Simulation summary

We ran binary-encounter-Bethe (BEB) theory on Hartree-Fock orbitals with an ωB97M-V threshold on gaseous In(hmds) (name: (bis(trimethylsilyl)amido)indium) (remark: not checked against measurements) and found that its Maxwellian electron-impact ionization rate coefficient at T_e = 2 eV is 8.8e-16 m³/s, its Maxwellian electron-impact ionization rate coefficient at T_e = 3 eV is 6.4e-15 m³/s, its Maxwellian electron-impact ionization rate coefficient at T_e = 5 eV is 4e-14 m³/s and its Maxwellian electron-impact ionization rate coefficient at T_e = 10 eV is 2.1e-13 m³/s.
We ran r2SCAN+rVV10 on the reaction N-H* + Hf(NMe2)4 → N-Hf(NMe2)3* + HNMe2 (Hf(NMe2)4 = tetrakis(dimethylamido)hafnium) at a full inhibitor layer of bis(dimethylamino)dimethylsilane (bound by SiMe2(NMe2)2 + H* → SiC4H12N* + C2H7N; 2.0 per nm²), less one molecule per cell, on β-Si3N4(0001) surface terminated with 6.0 OH nm⁻² and 6.0 NH nm⁻² (1.50 nm² cell) (remark: not checked against measurements; other bonds change too; the slab has a lower form) and found that its energy change of reaction from isolated reactants to adsorbed products is 0.04 eV and its overall reaction energy, separated reactants to separated products is -0.45 eV.
We ran optB88-vdW//rev-vdW-DF2 on ring-C6 adsorbed on Si-terminated PtSi(011) (axes b < a < c) (ring-C6: a ring of bare carbon atoms) (remark: the same calculation in rev-vdW-DF2 missed its lab check) and found that its reaction energy of formation from gaseous CH4 and gaseous H2 is 12.87 eV.
When Al-site S in the Σ5 (210)/[001] symmetric tilt GB of NiAl with the CsCl structure (1.36 solute atoms per nm²) is calculated with LAK + Landauer transport (remark: the same calculation in r2SCAN missed its lab check on pure metals' clean boundaries; may not be converged), the solute contribution to the specific grain boundary resistance is -0.011 fΩ m², the resistance-area product is 0.840 fΩ m², the mean reflection coefficient for electrons is 46.0 % and the Landauer G/A is 0.5474 ×10¹⁵ S/m².
When gaseous FeF(CO)3⁺ (quintet, cation of: tricarbonylfluoroiron) is calculated with ωB97X-D3(BJ), the maximum C-Fe-F angle is 113 °.
When the band of the torsion of NH2 bonded to Ga (the 3rd highest in wavenumber of 4 such; 3 modes per cell) on GaN(0001) with three NH2 and one NH3 per four surface Ga atoms (one adsorbate on each) (1.0 nm² cell) is calculated with rev-vdW-DF2 (remark: the slab has an unscreened polarization field), the intensity-weighted band centre (harmonic) is 441 cm⁻¹.
We ran DFT-r2SCAN on Mg-substituted wurtzite ZnO (50% cation-site substitution) ((0001) film at -3% biaxial strain, one quasi-random Zn24Mg24O48 cell, uniform polarization reversal through the layered hexagonal structure) (remark: the same calculation in r2SCAN+rVV10 missed its lab check; real films switch at far lower fields) and found that its intrinsic coercive field from the maximum slope of the switching path, forward is 43.8 MV/cm and its intrinsic switching field from the maximum slope of the energy path, backward is 43.6 MV/cm.
When the reaction SiF2(NH2)2⁺(g) → SiF2(NH2)(g) + NH2⁺(g) is calculated with ωB97M-V//ωB97X-D3(BJ) (remark: not checked against measurements), the dissociation energy at 0 K is 6.47 eV.
We ran ωB97M-V//ωB97X-D3(BJ) on the reaction Ru(CO)(NH3)⁺(g) → Ru(NH3)(g) + CO⁺(g) (remark: not checked against measurements; a ground state's spin is unsure) and found that its dissociation energy at 0 K is 10.40 eV.
When Ru(cymene)(chd) adsorbed on Ru(0001) (chd: 1,3-cyclohexadiene, cymene: p-cymene) is calculated with optB88-vdW//rev-vdW-DF2 (remark: the same calculation in rev-vdW-DF2 missed its lab check on binding energies), the harmonic Gibbs free energy of adsorption at 10 Pa and 200 °C is -0.41 eV, the harmonic Gibbs free energy of adsorption at 10 Pa and 300 °C is -0.11 eV and the harmonic Gibbs free energy of adsorption at 10 Pa and 400 °C is 0.18 eV.
When the reaction SiI4* → SiI3* + I* on Si-terminated ZrSi2(021) (axes c < a < b) is calculated with rev-vdW-DF2 (remark: this method missed its lab check; the barrier may be far too high, as the path may not begin at the reactant's lowest pose; it probably has a faster way to split; no saddle, as the path falls straight to the products), the E_max(proposed path) − E(adsorbed reactant) is 0.65 eV and the E_max of the proposed path vs. gas-phase reactant is -1.02 eV.
When polar orthorhombic (Pca21) Hf0.5Zr0.5O2 with Ca on 6.25% of the cation sites and compensating vacancies on 3.12% of the O sites ((111) film at +2% biaxial strain, one quasi-random Hf15Zr15Ca2O62 cell) is calculated with r2SCAN+rVV10, the ρ is 7.696 g cm⁻³ and the ω_eff of the polar phonons is 273 cm⁻¹.
When Al substituting for In, with H added, near the a-Al2O3/a-In3GaZn2O8 interface (2.3 Å into the amorphous In3GaZn2O8 from interface 1) is calculated with DFT-HSE06 (remark: one site in one model; not checked against measurements), the binding energy of H relative to a free H atom (positive if bound), charge state +1 before and after binding is 5.14 eV, the binding energy of H relative to a free H atom (positive if bound), charge state 0 before and after binding is 2.10 eV, the hydrogen binding energy (positive when bound, relative to the free atom) for E_F at the top of the valence band of amorphous In3GaZn2O8 is 3.99 eV, the H binding energy with E_F at midgap of a-In3GaZn2O8 (free-atom reference, positive = bound) is 4.90 eV and the binding energy E_b referenced to an isolated H atom, positive for a bound state, for the Fermi level at the conduction band minimum of amorphous In3GaZn2O8 is 3.76 eV.
When the gas-phase silylation reaction AlH(CH3)2 + Si2Cl6 → AlH(SiCl3)(CH3) + SiCl3CH3 is calculated with transition-state theory with Eckart tunneling on PW6B95-D3(BJ)//ωB97X-D3(BJ) (remark: not checked against measurements), the decadic logarithm of the reaction rate constant in cm³ per molecule per second at 100 °C in the high-pressure limit is -27.5, the decadic logarithm of the reaction rate constant in cm³ per molecule per second at 200 °C in the high-pressure limit is -25.0, the decadic logarithm of the reaction rate constant in cm³ per molecule per second at 300 °C in the high-pressure limit is -23.3 and the decadic logarithm of the reaction rate constant in cm³ per molecule per second at 400 °C in the high-pressure limit is -22.1.
When F on O's site next to Si on La's site in hexagonal La2O3 (P-3m1) (in its lowest form at each charge) is calculated with DFT-r2SCAN (remark: not checked against measurements), the relaxation volume in charge state +2 with the Fermi level at the valence band maximum is -0.7 Å3, the relaxation volume (charge state +2, electron reservoir at the CBM) is -0.1 Å3, the rate of change of the formation energy with equibiaxial tensile strain in (001), charge +2, Fermi level at the top of the valence band is 295 meV/%, the minimum ∂E_form/∂ε over orientations, uniaxial tension along [100] with lateral relaxation, charge state +2, Fermi level at E_v is 22 meV/% and the strain coefficient of the formation energy (tension positive) for uniaxial loading along [100] with free lateral relaxation, most positive over orientations, charge +2, Fermi level at E_V is 74 meV/%.
When the coherent twin boundary on (111) in GaAs (F-43m) (a rotation twin, under 2% compressive biaxial strain in the plane, repeated every 36 Å) is calculated with TASK on r2SCAN geometries (remark: not checked against measurements; a shift away from the gap comes only from the repetition), the calculated band-gap shrinkage is 0.004 eV, the valence band maximum relative to that of the perfect crystal is 0.010 eV and the E_CBM − E_CBM(perfect crystal) is 0.006 eV.
When an O atom (bonded to 3 Al at 1.73 to 1.87 Å; 6.2 Å into the amorphous Al2O3 from the interface) in a stack of Al2O3 on Ga-terminated GaAs(001) is calculated with r2SCAN ΔSCF on HSE06 geometries (remark: atoms' shifts narrowly missed their lab check; one small model of the interface), the ΔE_B(O 1s) referenced to the average line position inside the a-Al2O3 layer is 0.04 eV.
We ran RPBE on Cu substituting for Si at the (114)[1-10] symmetric tilt grain boundary in C11b WSi2 (one solute atom per 0.82 nm²) (remark: not checked against measurements) and found that its Rice-Wang change in cleavage work per impurity atom (negative when embrittling), impurity at its minimum-energy site on either cleaved surface is 0.61 eV.
We ran rev-vdW-DF2 on CCHCHC(C)CC on the (211) surface of iridium and found that its sum of net atomic Bader charges over the adsorbate is -1.00 e, its Δφ on adsorption at 1.09 nm² per adsorbate is -0.49 eV and its highest harmonic vibrational frequency of the adsorbate is 3086 cm⁻¹.
We ran RPBE//rev-vdW-DF2 on the reaction TaH3(cyclo[CCHCHCHCH])(Cp)* → TaH3(Cp)* + cyclo[CCHCHCHCH]* on Si-terminated TaSi2(10-12) (remark: the barrier may be too low, as DFT didn't follow the whole path) and found that its activation energy (E_a) relative to the adsorbed reactant state is 0.52 eV.
We ran optB88-vdW//rev-vdW-DF2 on CdI2-type cobalt(II) bromide (remark: not checked against measurements; open d shells are described poorly without a U) and found that its Gibbs formation energy at 200 °C under 1 bar Br2, from solid Co, harmonic phonons is -0.337 eV/atom, its Gibbs formation energy at 300 °C under 1 bar Br2, from solid Co, harmonic phonons is -0.289 eV/atom and its Gibbs formation energy at 400 °C under 1 bar Br2, from solid Co, harmonic phonons is -0.241 eV/atom.
When Al–vacancy pair on the Os sublattice in cubic OsAl (Pm-3m, No. 221) is calculated with PBEsol + transition-state theory with r2SCAN vibrations (remark: the same calculation in r2SCAN missed its lab check on diffusion in compounds), the log10 of the defect diffusion coefficient in cm²/s at 300 °C is -26.6.
When the Cu(111) surface carrying 6.1 adsorbed oxygen atoms per nm², with no termination before adsorption (0.66 nm² cell) is calculated with r2SCAN+rVV10 (remark: from a provisional projection), the baseline mean ICOHP per surviving Cu–Cu back bond, prior to modification, surface Cu that goes on to bond 1 added O is -0.86 eV and the mean ICOHP per intact Cu–Cu back bond in the modified surface, surface Cu carrying 1 added O is -0.74 eV.
When the gas-phase dissociation NbF5(OH2) → NbF5 + H2O is calculated with PBE0-D3(BJ)//ωB97X-D3(BJ) (remark: not checked against measurements), the bond dissociation energy (BDE) at 0 K is 0.73 eV.